First-principles data

Zn-doped GaAlAs2 (P-4m2, 1.4×10²¹ cm⁻³, 12.5% of Ga sites substituted), long-range-ordered alloy, regularly spaced neutral dopants, constrained to the pristine r2SCAN cell, no SO coupling by LAK on r²SCAN geometries (remark: not checked against measurements) => shift of the lowest split CBM level upon doping 0.069 eV, spectral weight carried by the lowest level arising from the conduction-band-edge splitting 50 %, ΔE of the second-lowest split CBM level (doped minus undoped) 0.286 eV, spectral weight (split conduction band edge, 2nd-lowest level) 45 %
R3m-phase InGaZnO4 doped on the Ga site at Re/(Re + Ga) = 11.1 at.% (1.4×10²¹ Re atoms/cm³), gallium and zinc occupying different crystal layers, neutral dopant superlattice, r2SCAN cell parameters of the undoped host, site symmetry m (Cs), SOC excluded by LAK on r²SCAN geometries (remark: not checked against measurements; another form is close in energy, and other methods may prefer it; the conduction band edge is ill-defined) => ΔE on doping (lowest sublevel of the split CB edge, majority spin) -0.799 eV, spectral weight carried by the lowest component of the split majority-spin conduction band edge 25 %, doping-induced shift of the second-lowest sublevel of the split conduction band edge (majority spin) 0.270 eV, majority-spin weight of the second-lowest level split from the CBM 73 %
F-doped GaN (P63mc, 2.78% of N sites substituted, 1.2×10²¹ cm⁻³), neutral dopants repeated periodically, r2SCAN lattice constants of the undoped host, site symmetry m (Cs), SOC neglected by HSE06 on r²SCAN geometries (remark: not checked against measurements; another form is close in energy, and other methods may prefer it; the conduction band edge is ill-defined) => shift of the lowest split CBM level upon doping -2.093 eV, spectral weight carried by the lowest level arising from the conduction-band-edge splitting 18 %, ΔE of the second-lowest split CBM level (doped minus undoped) 0.358 eV, spectral weight (split conduction band edge, 2nd-lowest level) 78 %
MoSe2 (2H polytype, P63/mmc) containing 6.7×10²⁰ Fe atoms per cm³ on 4.17% of its Mo lattice sites, bulk layered, fixed cell of the undoped crystal (r2SCAN+rVV10), periodic neutral dopants, C2v site, SOC excluded by TASK on r²SCAN+rVV10 geometries (remark: not checked against measurements; another form is close in energy, and other methods may prefer it) => ΔE on doping (lowest sublevel of the split CB edge, majority spin) -0.026 eV, spectral weight carried by the lowest component of the split majority-spin conduction band edge 36 %, doping-induced shift of the second-lowest sublevel of the split conduction band edge (majority spin) 0.051 eV, majority-spin weight of the second-lowest level split from the CBM 39 %, doping-induced shift of the third-lowest level into which the conduction band edge splits, majority spin 0.175 eV, majority-spin weight of the third-lowest level split from the CBM 14 %
Be-substituted GaSb (F-43m, 3.12% Be occupancy on the Ga site, 5.5×10²⁰ cm⁻³), non-SOC calculation, ordered array of charge-neutral dopants, undoped r2SCAN+rVV10 cell parameters by LAK on r²SCAN geometries (remark: not checked against measurements) => shift of the lowest split CBM level upon doping 0.057 eV, spectral weight carried by the lowest level arising from the conduction-band-edge splitting 90 %, ΔE of the second-lowest split CBM level (doped minus undoped) 0.250 eV, spectral weight (split conduction band edge, 2nd-lowest level) 7 %
C-doped InAlP2 (P-4m2, 1.4×10²¹ cm⁻³, 12.5% of Al sites substituted), chemically ordered alloy, neutral supercell dopants, host r2SCAN lattice constants, m site symmetry, SOC neglected by LAK on r²SCAN geometries (remark: not checked against measurements; another form is close in energy, and other methods may prefer it) => ΔE on doping of the lowest split CBM level (minority spin) -0.783 eV, spectral weight w of the lowest-lying sublevel of the minority-spin conduction-band edge 13 %, ΔE on doping, 2nd-lowest split CBM level (minority spin) -0.119 eV, 2nd-lowest Ec sublevel spectral weight (minority spin) 8 %, minority-spin shift of the third-lowest conduction-band-edge sublevel upon doping 0.163 eV, percentage spectral weight of the third-lowest split CBM level, minority-spin channel 53 %